Ga4PAs3 (space group Pm), Se substituting for As (site 5 of 6), 1 in 12 by r2SCAN meta-GGA → lattice constant a 6.890 Å, lattice constant b 3.989 Å, lattice constant c 13.19 Å, mean distance from the doped site to its 4 nearest neighbours 2.549 Å, change in volume per atom 1.000 %
ZrS2I2 (space group P-1, No. 2) by r2SCAN+D3(BJ) → lattice constant a 7.167 Å, lattice constant b 7.185 Å, lattice constant c 7.881 Å
silver mercury oxide (Ag2HgO4) (space group I41/a, No. 88) by r2SCAN meta-GGA → lattice constant a 5.967 Å, lattice constant c 10.13 Å, density 8.847 g/cm³, mean distance to the nearest neighbour 2.066 Å, mean distance from Ag to its 4 nearest neighbours 2.000 Å
WAl5 (space group P6322), Ir substituting for W, 1 in 8 by r2SCAN meta-GGA → lattice constant a 4.862 Å, lattice constant c 8.823 Å, mean distance from the doped site to its 12 nearest neighbours 2.775 Å, change in volume per atom -0.368 %
ScTi2Ni3 (space group P4/mmm) by r2SCAN meta-GGA → lattice constant a 3.042 Å, lattice constant c 9.236 Å, density 6.155 g/cm³, mean distance to the nearest neighbour 2.570 Å, mean distance from Sc to its 14 nearest neighbours 2.951 Å
hafnium germanide (Hf3Ge2) (space group P4/mbm, No. 127), substitutional Co impurity at the Hf site (6-fold site), 16.7% Co substitution by r2SCAN meta-GGA → lattice constant a 7.060 Å, lattice constant c 3.571 Å, mean distance from the doped site to its 6 nearest neighbours 2.582 Å, change in volume per atom -5.073 %
Pd-Ag-Sn compound Pd4Ag5Sn3 (space group P3m1, No. 156), substitutional In impurity at the Sn site (next to 6 Ag and 6 Sn), site fraction 1/12 by r2SCAN meta-GGA → lattice constant a 3.104 Å, lattice constant c 26.41 Å, mean distance from the doped site to its 12 nearest neighbours 3.054 Å, change in volume per atom -0.305 %
YB4 (space group P4/mbm), O substituting for B (site 1 of 3), 1 in 32 by r2SCAN meta-GGA → lattice constant a 7.090 Å, lattice constant c 4.116 Å, mean distance from the doped site to its 5 nearest neighbours 2.180 Å, change in volume per atom 2.064 %
La3CdO4 (space group Pm-3m), P substituting for O (next to 6 La), 25% P by r2SCAN meta-GGA → lattice constant a 5.446 Å, mean distance from the doped site to its 6 nearest neighbours 2.723 Å, change in volume per atom 20.05 %
Au-Cu-Zn compound AuCu2Zn (space group P4/mmm, No. 123) by r2SCAN meta-GGA → lattice constant a 3.799 Å, lattice constant c 3.750 Å
calcium nickel copper silicide (CaNiCuSi2) (space group I-4m2, No. 119) by r2SCAN meta-GGA → lattice constant a 4.010 Å, lattice constant c 9.675 Å
HfSr3Ge2O9 (space group P-3m1, No. 164), substitutional Bi impurity at the Ge site, site fraction 1/6 by r2SCAN meta-GGA → lattice constant a 5.611 Å, lattice constant c 6.858 Å, mean distance from the doped site to its 6 nearest neighbours 2.132 Å, change in volume per atom 4.782 %
lead niobium fluoride (PbNbF6) (space group Fm-3m, No. 225), substitutional Bi impurity at the Nb site, site fraction 1/4 by r2SCAN meta-GGA → lattice constant a 8.864 Å, mean distance from the doped site to its 6 nearest neighbours 2.266 Å
AgYSSe (space group R-3m, No. 166), substitutional Br impurity at the S site, site fraction 1/8 by r2SCAN meta-GGA → lattice constant a 4.398 Å, lattice constant c 33.86 Å, mean distance from the doped site to its 4 nearest neighbours 2.924 Å, change in volume per atom 1.211 %
cubic diamond (C), Ga substitutional, site fraction 1/54 by r2SCAN meta-GGA → lattice constant a 3.606 Å
zinc-blende BeS (space group F-43m), Br substituting for S, 6.25% Br by r2SCAN meta-GGA → lattice constant a 4.893 Å, mean distance from the doped site to its 4 nearest neighbours 2.407 Å, change in volume per atom 1.489 %